Q: What does r2SCAN+rVV10 give for lutetium-doped HfO₂ in the polar Pca2_1 phase, Lu on 6.25% of cation sites with compensating V_O on 1.56% of O sites ((111) film with ε_xx = ε_yy = -2% in the film plane, one quasirandom Hf₃₀Lu₂O₆₃ supercell, monodomain, index 1 for the long axis, index 3 for the polarization direction relative to fluorite) (remark: not checked against measurements)?
A: The effective d33 of a film clamped by its substrate, along the film normal is -2.56 pm/V.